Q: What does B3LYP-D4/C-PCM give for the fourth transition state (TS4) of HF attack on the Si-N bond of the silicon nitride model cluster Si(NH₂)₂(OH)-NHSiH₃ in water (4 further explicit waters, etchant at 1 mol/L, associative path; at this point: Si-N breaks)?
A: The distance between the central Si and the leaving N is 2.775 Å and the absolute value of the imaginary frequency is 68 1/cm.

Q: What does DD-PBE0 on HSE06 geometries give for C on N's site next to C on N's site in wurtzite AlN (space group P63mc) (charge -1, spin 1/2, about Cs symmetry, nucleus: Al with 1 C at 1.91 Å and 3 N at 1.91 to 1.93 Å, 1.91 Å from the atom with the most spin)?
A: The ²⁷Al C_Q is -7.83 MHz and the atomic spin population (Voronoi partitioning) is 0.001 electrons.

Q: What does rev-vdW-DF2 give for Zr(CH₂) on Al-terminated ZrAl₃(110) with the ZrAl₃-type (D0₂₃) structure?
A: The net charge of the adsorbed species by Bader analysis is -0.58 e, the ΔWF on adsorption, 1.47 nm² per adsorbate is -0.41 eV and the maximum harmonic vibrational wavenumber of the adsorbate is 2990 1/cm.

Task: estimate the HSE result for H_i defect in an MIM stack, Ru(0001)/a-Al₂O₃/Ru(0001) (3.4 Å from the electrode's outer plane at interface 1, in the amorphous Al2O3, 10.5×10¹³ per cm²) (remark: one site in one model; run without spin; only its sign was checked against measurements).
Answer: shift in electron barrier height (positive if the EWF increases) -0.97 eV

Q: What does B3LYP-D4/C-PCM give for the intermediate in the aqueous oxidation of the Si-H bond of SiH2(GeH3)-H (a cluster model of SiGe) by H2O2 with NH3 (3 further explicit waters, etchant at 1 mol/L, its parts already together, multistep oxidation; at this point: adduct)?
A: The distance between the central Si and the leaving H is 1.492 Å, the silicon–oxygen distance in the new bond is 2.000 Å and the ∠(new ligand–central atom–leaving group) is 88 deg.

Task: estimate the r2SCAN+rVV10//rev-vdW-DF2 result for the reaction acac* → CH3CCHC(CH3)O* + O* on Co/Si-terminated CoSi2(110) (acac: acetylacetonate) (remark: the same calculation in rev-vdW-DF2 missed its lab check).
Answer: reaction barrier measured from the adsorbed reactant 0.56 eV

Task: estimate the r²SCAN result for a Si dangling bond (backed by two Si and one Ge, a centre of the Pb family) with added H near the interface of SiO₂ on pseudomorphic Si₀.₅Ge₀.₅(001) with the in-plane lattice constant of Si (0.9 Å into the Si0.5Ge0.5 from interface 1) (remark: one site in one model; a lower structure may be missing; the same calculation in HSE06 missed its lab check).
Answer: binding energy of H relative to a free H atom (positive if bound), charge state 0 before and after binding 3.42 eV, energy released on binding a free H atom when E_F lies at the top of the Si₀.₅Ge₀.₅ valence band 3.42 eV, hydrogen binding energy referenced to the isolated atom (Fermi energy at the center of the Si₀.₅Ge₀.₅ bandgap, positive if favorable) 3.31 eV and BE w.r.t. free H atom (positive = bound, E_F at Si₀.₅Ge₀.₅ CB edge) 3.10 eV

Task: estimate the GGA-PBEsol result for interstitial Br (Brᵢ) diffusion in cubic boron arsenide (path: the lowest for long-range travel, charge -1) (remark: a rival form or path lies close; not checked against measurements).
Answer: ΔV_m (> 0 if the migration barrier rises under compression) 0.0 Å^3, lowest slope of migration energy vs. tensile biaxial strain in the (001) plane among hop orientations -54 meV/%, dE_m/dε for in-plane biaxial strain, (001) plane (ε > 0 in tension, max. over orientations) 109 meV/%, smallest signed change in migration barrier per unit tensile strain over all orientations, uniaxial stress along [110] -47 meV/% and maximum strain derivative of the migration barrier over orientations, uniaxial stress along [110] (tensile strain positive) 154 meV/%

Q: What does DD-RSH-CAM give for Li on Y's site in YAG (Y3Al5O12) (space group Ia-3d)?
A: The closest lithium–oxygen distance, charge state -2 is 2.32 Å and the displacement of Li from the lattice site in charge state -2 is 0.03 Å.

Task: estimate the HSE06 (partly with r2SCAN force constants) + T-matrix and Boltzmann transport result for Mo on Ga's site in β-Ga2O3 (space group C2/m) (tetrahedral Ga site, charge +1, 2 unpaired electrons, no free-carrier scattering, 1e20 defects/cm³) (remark: the same calculation in r2SCAN missed its lab check on dopants that give free carriers; the defect's scattering is probably a little low; leaves out scattering by the defect's spin or reorientation).
Answer: average phonon-defect scattering rate at 1.5 THz due to force-constant changes only 26 ns⁻¹, average phonon-defect scattering rate at 2 THz due to force-constant changes only 150 ns⁻¹, average phonon-defect scattering rate at 3 THz due to force-constant changes only 81 ns⁻¹, average phonon-defect scattering rate at 4 THz due to force-constant changes only 56 ns⁻¹ and average phonon-defect scattering rate at 6 THz due to force-constant changes only 45 ns⁻¹

Task: estimate the LAK on r2SCAN geometries result for an O atom (bonded to 2 In and 1 Ga; 3.20 Å from the defect) at interstitial H (charge -1; as a hydroxyl; nearest metals In at 2.6 Å, In at 2.6 Å, In at 2.8 Å, In at 2.9 Å and In at 3.3 Å) in amorphous In-Ga-O with In:Ga = 2:1 (remark: such values missed their lab check; a learned potential made the glass; metals trap two of the electrons, and in HSE06 such forms are almost never as stable as charge +1).
Answer: ¹⁷O quadrupole coupling constant (C_Q) 5.47 MHz

Task: estimate the HSE06 on r2SCAN geometries result for an In atom (bonded to 5 O; 2.72 Å from the defect) at two interstitial H from a split H2 (charge 0; as one H on metal and a hydroxyl; the metals nearest to either H are Zn at 1.6 Å, Zn at 2.4 Å, Zn at 2.5 Å, In at 2.6 Å and In at 2.7 Å) in amorphous In-Zn-O with In:Zn = 1:5 (remark: such values missed their lab check, which had only other elements; a learned potential made the glass; includes a lasting rearrangement of the glass).
Answer: C_Q(¹¹⁵In) -158 MHz

Task: estimate the r2SCAN with HSE06 band edges result for a Pd interstitial (Pdᵢ) in C-type scandium oxide (remark: a lower state may be missing; less sure for a partly filled d or f shell; an unsure finite-size correction; the host's gap may be too narrow).
Answer: (4+/3+) level relative to the valence band maximum 1.04 eV, (4+/3+) level's depth below the conduction band minimum 4.66 eV, (3+/2+) level relative to the valence band maximum 1.35 eV and (3+/2+) level's depth below the conduction band minimum 4.35 eV

Task: estimate the r²SCAN result for V_Si near the SiO₂/4H-SiC(11̄00) interface (5.6 Å into the 4H-SiC from interface 2, at a site bonded to 4 C, Fermi level at the VBM of 4H-SiC, against Si) (remark: one site in one model; the defect moves or rebonds away from this site; not checked against measurements).
Answer: E_f (q = +2) 4.77 eV, E_f (q = +1) 5.67 eV and E_f (q = 0) 7.34 eV

Task: estimate the r2SCAN+rVV10 result for the band of the antisymmetric C-H stretch of CH2 bonded to C and Mo (mixed with the antisymmetric C-H stretch of CH3 bonded to C; one mode per cell) at the reacting site after the step O-MoCl4* + AlEt3 → O-MoEtCl3* + AlEt2Cl (earlier: MoCl5 binds at O-H and loses Cl as HCl) on low-cristobalite SiO₂(101) (single-silanol coverage: 4.9 nm⁻²) (1.6 nm² cell) (remark: the product may have lower forms).
Answer: d_avg of the bonds involved in the stretching mode 1.091 Å, Cartesian spring constant between the bonded atoms along the internuclear axis 30.6 eV/Å² and proportion of the band due to the named motion 80 %

Q: What does r2SCAN+rVV10 give for zinc blende AlN with Mg on 8.33% of the cation sites and V on 4.17% of the cation sites (stress-free, one quasi-random Al42Mg4V2N48 cell) (remark: not checked against measurements)?
A: The relative energy with respect to the wurtzite phase is 91.2 meV per formula unit.